Computed values

We ran ωB97M-V/SMD//B3LYP-D4 on the aqueous cleavage of the Si-C bond of SiF3-CF3 (a cluster model of a low-k film, as made or after a plasma) by HF (3 further explicit waters, etchant at 1 mol/L, associative path) (remark: this method missed its lab check; no saddle was found, so a constrained structure stands in for it; in ωB97M-V/SMD it lies below a neighboring minimum, so is no barrier from that side) and found that its Gibbs energy change at 25 °C on going from the separated reactants to transition state 1 (Si-F formation accompanied by 2 H transfers) is 30.9 kJ/mol.
When the aqueous cleavage of the Si-O bond of Si(OSiH3)F2-OSiH3 (a cluster model of SiO2) by F⁻ (2 further explicit waters, etchant at 1 mol/L, associative path) is calculated with LC-ωPBE-D3(BJ)/SMD//B3LYP-D4 (remark: this method missed its lab check; no saddle was found, so a constrained structure stands in for it; in ωB97M-V/SMD it lies below a neighboring minimum, so is no barrier from that side), the activation free energy from the separated reactants to the first transition state (Si–F bond formation) at 25 °C is 34.6 kJ/mol.
When the aqueous cleavage of the Ti-O bond of Ti(OH)F2-OTi(OH)3 (a cluster model of TiO2) by HCl (3 further explicit waters, etchant at 1 mol/L, its parts already together, a path on which the metal first binds the new group) is calculated with ωB97M-V/SMD//B3LYP-D4 (remark: this method missed its lab check; the vibrations don't confirm a saddle; includes the metal's uptake of water; the metal may hold too few waters; forms with a further bridge, which can be much lower, were left out), the activation free energy from the separated reactants to the first transition state (Ti–Cl bond formation) at 25 °C is -4.7 kJ/mol.
We ran LC-ωPBE-D3(BJ)/SMD//B3LYP-D4 on aqueous silicon–hydrogen bond oxidation in the SiH(SiH3)2–H cluster model of Si with H2O2 as the oxidizer (extra explicit H2O: 4, etchant: 1 mol/L, reaction type: multistep oxidation) (remark: this method missed its lab check; in ωB97M-V/SMD it lies below a neighboring minimum, so is no barrier from that side) and found that its Gibbs energy change at 25 °C on going from the separated reactants to transition state 1 (Si-O formation accompanied by 2 H transfers) is 95.8 kJ/mol.
We ran ωB97M-V/C-PCM//B3LYP-D4 on the aqueous cleavage of the Hf-O bond of Hf(OH)3-OSi(OH)3 (a cluster model of a silicate of Hf) by H3PO4 (3 further explicit waters, etchant at 1 mol/L, a path on which the metal first binds the new group) (remark: this method missed its lab check; includes the metal's uptake of water; the metal may hold too few waters; forms with a further bridge, which can be much lower, were left out) and found that its activation free energy from the separated reactants to the first transition state (Hf–O bond formation) at 25 °C is -29.9 kJ/mol.
We ran DLPNO-CCSD(T)/CBS//B3LYP-D4 plus ωB97M-V/SMD solvation on borosilicate glass B-O scission by HF (aqueous, cluster model B(OH)2-OSi(OH)3) (no additional explicit waters, 1 M etchant, associative pathway) (remark: this method missed its lab check; in ωB97M-V/SMD it lies below a neighboring minimum, so is no barrier from that side) and found that its Gibbs free energy of the first transition state (B-F bond formation and H transfer) relative to the separated reactants at 25 °C is 77.8 kJ/mol.
When the reaction Si(OH)3-OTi(OH)3 + OH⁻ (aqueous Si–O cleavage, Ti silicate cluster model) (extra explicit waters: 3, etchant: 1 M, mechanism: associative) is calculated with ωB97M-V/SMD//B3LYP-D4 (remark: this method missed its lab check; includes the metal's uptake of water; the metal may hold too few waters; forms with a further bridge, which can be much lower, were left out), the Gibbs free energy of the first transition state (Si-O bond formation and H transfer) relative to the separated reactants at 25 °C is 3.8 kJ/mol.
When the aqueous cleavage of the Si-Si bond of Si(SiH3)2(OH)-SiH3 (a cluster model of silicon) by NH3 (3 further explicit waters, etchant at 1 mol/L, associative path) is calculated with LC-ωPBE-D3(BJ)/SMD//B3LYP-D4 (remark: this method missed its lab check; no saddle was found, so a constrained structure stands in for it), the activation free energy from the separated reactants to the first transition state (Si–N bond formation) at 25 °C is 60.6 kJ/mol and the free energy of the second transition state (Si–Si bond breaking) with respect to the isolated reactants at 25 °C is 130.1 kJ/mol.
When the aqueous cleavage of the Ge-Si bond of GeH2-Si on an edge of a ten-atom cage cut from silicon and capped with H, as on a (100) face, with Si elsewhere (a cluster model of SiGe) by water (3 additional explicit water molecules, pure water, direct pathway without an adduct) is calculated with r2SCAN-D4/SMD//B3LYP-D4 (remark: this method missed its lab check; no saddle was found, so a constrained structure stands in for it), the relative Gibbs free energy of TS1 (Ge-O bond making, Ge-Si bond breaking, 25 °C, separated reactants = 0) is 177.6 kJ/mol.
When the H3O⁺-assisted cleavage of the Si–N bond of SiF3-NHSiF3 (a Si3N4 model cluster) by HF in water (associative reaction path, 1 M etchant as a preformed complex, 3 added explicit waters) is calculated with r2SCAN-D4/SMD//B3LYP-D4 (remark: this method missed its lab check; in ωB97M-V/SMD it lies below a neighboring minimum, so is no barrier from that side), the Gibbs free energy of the first transition state (Si-F bond formation and H transfer) relative to the separated reactants at 25 °C is 22.7 kJ/mol.
When the aqueous-phase oxidation of SiH2(GeH3)-GeH3 (a model cluster for SiGe) with H2O2 at the Si-Ge bond (extra explicit H2O: 6, etchant: 1 mol/L, reaction type: multistep oxidation) is calculated with LC-ωPBE-D3(BJ)/SMD//B3LYP-D4 (remark: this method missed its lab check; in ωB97M-V/SMD it lies below a neighboring minimum, so is no barrier from that side), the Gibbs free energy of the first transition state (Si-O bond formation and H transfer) relative to the separated reactants at 25 °C is 94.3 kJ/mol.
When the aqueous H2O2 etch step on an oxidized Nb nitride surface (cluster NbO(OH)2-NHNbO(OH)2, Nb-N bond broken, O-O bond kept) (extra explicit waters: 3, etchant: 1 M, path: new group binds to the metal first) is calculated with r2SCAN-D4/SMD//B3LYP-D4 (remark: this method missed its lab check; in ωB97M-V/SMD it lies below a neighboring minimum, so is no barrier from that side; includes the metal's uptake of water; the metal may hold too few waters; forms with a further bridge, which can be much lower, were left out), the activation free energy from the separated reactants to the first transition state (Nb–O bond formation) at 25 °C is -66.4 kJ/mol.
When the splitting of the SiF2-Si bond by NH2O⁻ at a (100)-type edge atom of a water-solvated ten-atom silicon cage with dangling bonds saturated by hydrogen (extra explicit waters: 3, etchant: 1 M, mechanism: associative) is calculated with r2SCAN-D4/SMD//B3LYP-D4 (remark: this method missed its lab check; no saddle was found, so a constrained structure stands in for it), the activation free energy from the separated reactants to the first transition state (Si–O bond formation) at 25 °C is 26.8 kJ/mol and the Gibbs energy of the fourth transition state relative to the separated reactants (Si-Si breaks, 25 °C) is -30.4 kJ/mol.
When the aqueous cleavage of the Si-O bond of SiF3-OAl(OH)3⁻ (a cluster model of a silicate of Al) by F⁻ (extra explicit waters: 3, etchant: 1 M, mechanism: associative) is calculated with PBE0-D3(BJ)/SMD//B3LYP-D4 (remark: this method missed its lab check; in ωB97M-V/SMD it lies below a neighboring minimum, so is no barrier from that side; continuum solvation is poor at so high a charge; includes the metal's uptake of water; the metal may hold too few waters; forms with a further bridge, which can be much lower, were left out), the activation free energy from the separated reactants to the first transition state (Si–F bond formation) at 25 °C is 39.1 kJ/mol.
When the reaction of the F⁻ anion with Sn(OH)3–OSn(OH)3 (model compound for SnO2) that cleaves the Sn–O linkage in water (extra explicit waters: 6, etchant: 1 M, path: new group binds to the metal first) is calculated with PBE0-D3(BJ)/SMD//B3LYP-D4 (remark: this method missed its lab check; includes the metal's uptake of water; the metal may hold too few waters; forms with a further bridge, which can be much lower, were left out), the activation free energy from the separated reactants to the first transition state (Sn–F bond formation) at 25 °C is -66.7 kJ/mol, the free energy at 25 °C of the intermediate with the bond unbroken and a new non-aqua ligand on the metal centre, relative to the isolated reactants is -120.0 kJ/mol and the G_rel of the product complex (25 °C, reference: infinitely separated reactants) is -109.7 kJ/mol.
When the aqueous cleavage of the Si-Si bond of SiH2F-SiH3 (a cluster model of silicon) by OH⁻ with N(CH3)4⁺ (3 further explicit waters, etchant at 1 mol/L, its parts already together, associative path) is calculated with ωB97M-V/C-PCM//B3LYP-D4 (remark: this method missed its lab check; no saddle was found, so a constrained structure stands in for it; in ωB97M-V/SMD it lies below a neighboring minimum, so is no barrier from that side), the activation free energy from the separated reactants to the first transition state (Si–O bond formation) at 25 °C is 29.8 kJ/mol.